Calculated properties

| formula | symmetry | case | method | remark | result |
|---|---|---|---|---|---|
| amorphous InGaZnO4 generated with a cooling rate of 3 K/ps | - | O atom (bonded to 2 In, 1 Ga and 1 Zn; 2.91 Å from the defect) at an O vacancy with one H 2.2 Å away (charge -1; as H on metal; the missing O was bonded to 2 Ga and 1 Zn; the metals nearest to the vacant site are Ga at 1.6 Å, Ga at 1.6 Å, Zn at 2.1 Å, Ga at 3.2 Å and Zn at 3.4 Å) | LAK on r²SCAN geometries | such values missed their lab check; a learned potential made the glass; metals trap two of the electrons, and in HSE06 such forms are almost never as stable as charge +1; the sign means little, as η is near 1 | ¹⁷O quadrupole coupling constant (C_Q) 2.28 MHz |
| amorphous In-Ga oxide (In:Ga = 1:2) | - | O atom (bonded to 2 In and 2 Ga; to 2 In and 1 Ga without the defect; 2.48 Å from the defect) at an O vacancy holding one H (charge -1; as H on metal; the missing O was bonded to 1 In and 3 Ga; nearest metals Ga at 1.7 Å, Ga at 1.9 Å, Ga at 2.2 Å, In at 2.5 Å and Ga at 3.4 Å) | LAK on r²SCAN geometries | such values missed their lab check; a learned potential made the glass; it may ionize in a larger cell; metals trap two of the electrons, and in HSE06 such forms are almost never as stable as charge +1 | ¹⁷O quadrupole coupling constant (C_Q) -2.68 MHz |
| the reaction Ru(C6H6)(chd)* → Ru(cyclo[CCHCHCHCHCH])(chd)* + H* on Ru(10-15) precovered with 5.9 O per nm² | - | 1.69 nm² cell, chd: 1,3-cyclohexadiene | r²SCAN+rVV10//rev-vdW-DF2 | the same calculation in rev-vdW-DF2 missed its lab check on clean surfaces' barriers; the layer rearranges into a higher form than its reference, and a lower one may exist; the search may have missed a lower arrangement of the layer | ETS relative to the gas-phase reactant -3.09 eV; ETS(covered) − ETS(clean), both relative to the gas phase 1.35 eV |
| clean InN (11-20) | - | reaction Ga(C2H5)3(g) → Ga(C2H5)2* + C2H5* (dissociative adsorption; Ga(C2H5)2 goes to the N atom and C2H5 to the In atom) at two bonded surface atoms (bare In and bare N), 1.40 nm² cell | r²SCAN+rVV10 | - | difference in zero-point energy between the transition state and the adsorbed state -0.02 eV; zero-point energy correction to the transition-state energy relative to the separated reactants -0.01 eV; ZPE(adsorbed state before reaction) − ZPE(separated reactants) 0.01 eV; ZPE(product) − ZPE(separated reactants) 0.01 eV |
| argutite (germanium(IV) oxide) | - | Pd on the Ge site, charge -1, spin 1/2, about C2h symmetry, nucleus: O with 3 Ge at 1.84 to 1.90 Å, 4.4 Å from the atom with the most spin, mean of 2 alike | r²SCAN on HSE06 geometries | in a test radical the isotropic part was over 25% off the all-electron value | ¹⁷O Fermi contact term -22.9 MHz; electron–nuclear dipolar coupling constant T for ¹⁷O (A∥ = A_iso + 2T) -2.12 MHz |
| beta-trisilicon tetranitride | - | Ag in an interstitial position, charge 0, spin 1/2, about C3h symmetry, nucleus: Si with 4 N at 1.72 to 1.77 Å, 2.71 Å from the atom with the most spin, mean of 3 alike | DD-PBE0 on HSE06 geometries | - | atomic spin population (Voronoi partitioning) 0.016 electrons |
| the reactant complex of the gas-phase oxidative addition Rh(C2H4)Cp + SiHCl3 → RhH(SiCl3)(C2H4)Cp | - | singlet | ωB97X-D3(BJ) | - | entropy difference ΔS vs. free reactants (298 K, 1 bar) -170.2 J/(mol K); length of the extra rhodium-chlorine bond connecting the two reaction partners 2.43 Å; Mayer bond order of the additional Rh–Cl bond between the two reactants 0.37; Hirshfeld charge of the first reactant fragment -0.07 e |
| a shorted capacitor of polar (Pca21) Hf0.5Zr0.5O2 (001) between RuAl(110) electrodes | - | 8 cation planes thick, ordered alloy, CsCl-type RuAl strained to fit the film, abrupt single-domain model, polarization counted from cubic fluorite, with 1/2 O removed for each outermost cation at its top interface, at the top electrode | PBEsol on r²SCAN+rVV10 geometries | the same calculation in r2SCAN+rVV10 missed its lab check; includes any change in the interface's bonding | ΔΦB for electrons (P away from electrode − P toward electrode) -0.21 eV |
| rutile titanium(IV) oxide | #136 | Mn on the Ti site, charge 0, spin 3/2, about D2h symmetry, nucleus: Ti with 6 O at 1.93 to 1.99 Å, 2.93 Å from the atom with the most spin, mean of 2 alike | HSE | - | atomic spin population (Voronoi partitioning) 0.005 electrons; l = 0 projected spin population in the atom's PAW sphere 0.002 electrons; atomic p spin population ρp (PAW sphere) 0.001 electrons; d-orbital spin population in the atom's PAW sphere 0.004 electrons |
| Ru-site Ni in the Σ5 (210)/[001] symmetric tilt GB of RuAl with the CsCl structure | - | 2.51 solute atoms per nm² | PBEsol + Landauer transport | the same calculation in r2SCAN missed its lab check on pure metals' clean boundaries; the solute hardly binds there; the solute's site lies off the boundary plane; may not be converged | ΔγGB (specific resistance change from the clean GB) 0.34 fΩ m²; specific resistance (resistance × area) 2.04 fΩ m²; average probability of electron reflection 73.2 %; specific Landauer conductance (per unit area) 0.3596 ×10¹⁵ S/m² |
| hydrogen-terminated silicon (110) with one Si-H bond per top-layer atom | - | etch step (*Si)(*SiH)SiBr2 + Br2(g) → (*Si)SiBr3 + *SiHBr (Br2 breaking the Si-Si chain bond; once the site has reacted with 1 HBr), 1.25 nm² cell | rev-vdW-DF2//r²SCAN+rVV10 | not checked against measurements; a ligand bridges two atoms, which the equation doesn't show | product energy relative to the separated reactants -0.15 eV |
| monoclinic hafnium(IV) oxide | #14 | defect pair of C on the O site and In on the Hf site, charge +3, on the O site with 3 Hf at 2.04 to 2.14 Å | r²SCAN | - | O Bader charge (one atom, 3.7 Å from the defect center) -1.30 e; Hf Bader charge (one atom, 3.9 Å from the defect center) 2.64 e; O Bader charge (one atom, 5.4 Å from the defect center) -1.32 e |
| hydroxylated monoclinic ZrO2(-111), with 2.3 terminal OH, 2.3 bridging OH and 2.3 H2O per nm² | - | reaction O-H* + Ta(NMe2)5 → O-Ta(NMe2)4* + HNMe2 (first ligand exchange), 1.33 nm² cell | r²SCAN+rVV10 | not checked against measurements | reactant adsorption energy (negative if bound) -0.97 eV; reaction energy after desorption of the gaseous product, relative to the separated reactants -0.64 eV; overall reaction energy at the best site found, separated reactants to separated products -1.57 eV; ΔE_rxn from the separated reactants to the adsorbed products, prior to desorption -1.37 eV; ΔE_des of the gaseous product 0.73 eV |
| free-standing (110)-cut membrane of rutile-structured TiO2 (P42/mnm) comprising 6 cationic layers | - | 2×1 cell, bare, doped with 1 Y for Ti and 1 interstitial H per 38 Å² cell, dopants in the outermost cation layer | r²SCAN+rVV10 | not checked against measurements | solution energy (taking up bixbyite Y2O3 and H2O and giving off rutile TiO2) 0.082 eV per Y; vacuum-level step change ΔΔE_vac (doped minus undoped, dopant side minus opposite side) -1.24 eV |
| 4H-SiC(0001), with one H on each top Si atom, after replacing 3.1 H per nm² by Cl | - | removal of one surface atom as SiCl(g), 0.98 nm² cell | r²SCAN+rVV10 | not checked against measurements; an upper bound; on the hexagonally stacked one of this polytype's two terraces | E_rem, lowest value among the sites found, any ligands sourced from the surface 9.50 eV |
| amorphous multicomponent oxide with In, Ga and Zn cations in a mole ratio of 3:1:1 | - | O atom (bonded to 2 In and 1 Ga at 1.91 to 2.13 Å), defect-free, quenched sample 5 | LAK on r²SCAN geometries | such values missed their lab check; a learned potential made the glass | ¹⁷O quadrupole coupling constant (C_Q) 5.19 MHz |